Computed values

According to r²SCAN + Boltzmann transport with a constant mean free path, PbMgLi2 [#225] (r2SCAN structure) (remark: not checked against measurements) has an orbital magnetoresistance with the field perpendicular to the current (three-axis average, field × mean free path = 100 T nm) of 1.4 %, an orbital magnetoresistance with the field perpendicular to the current (three-axis average, field × mean free path = 1000 T nm) of 43 %, a longitudinal orbital MR (three-axis average, field × mean free path = 100 T nm) of 0.94 % and a longitudinal orbital MR (three-axis average, field × mean free path = 1000 T nm) of 15 %.
At the PBEsol + Boltzmann transport with a constant mean free path level, Rh2BaP2 [#139] (r2SCAN structure) (remark: not checked against measurements) shows an orbital magnetoresistance with the field perpendicular to the current (three-axis average, field × mean free path = 100 T nm) of 0.92 %, an orbital magnetoresistance with the field perpendicular to the current (three-axis average, field × mean free path = 1000 T nm) of 31 %, a longitudinal orbital MR (three-axis average, field × mean free path = 100 T nm) of 0.39 % and a longitudinal orbital MR (three-axis average, field × mean free path = 1000 T nm) of 13 %.
According to PBEsol + Boltzmann transport with a constant mean free path, In2RuLi [#225] (r2SCAN structure) (remark: not checked against measurements) has an orbital magnetoresistance with the field perpendicular to the current (three-axis average, field × mean free path = 100 T nm) of 0.40 %, an orbital magnetoresistance with the field perpendicular to the current (three-axis average, field × mean free path = 1000 T nm) of 16 %, a longitudinal orbital MR (three-axis average, field × mean free path = 100 T nm) of 0.23 % and a longitudinal orbital MR (three-axis average, field × mean free path = 1000 T nm) of 7.9 %.
At the r²SCAN + Boltzmann transport with a constant mean free path level, SnAu2Y2 [#136] (r2SCAN structure) (remark: not checked against measurements) shows an orbital magnetoresistance with the field perpendicular to the current (three-axis average, field × mean free path = 100 T nm) of 4.1 %, an orbital magnetoresistance with the field perpendicular to the current (three-axis average, field × mean free path = 1000 T nm) of 76 %, a longitudinal orbital MR (three-axis average, field × mean free path = 100 T nm) of 1.4 % and a longitudinal orbital MR (three-axis average, field × mean free path = 1000 T nm) of 15 %.